Simulation summary

Task: estimate the DFT (r2SCAN) result for Mn-for-Si substitution at the β-Si3N4(0001)/Si-terminated CoSi2(111) CSL interface (most stable solute position, Γ = 1/0.49 atoms/nm², 4:1 interface supercell, twisted by 0°, Si3N4 lattice strained -1.2% and -1.2%) (remark: an idealized interface, with no sites tried inside the Si3N4).
Answer: shortest Mn-Co distance from the solute 2.32 Å, shortest Mn-Si distance from the solute 2.66 Å, Mn solute charge from Bader analysis 0.66 e, Hirshfeld magnetic moment of the manganese solute 2.75 μB and V_Vor(Mn solute) 13.6 Å³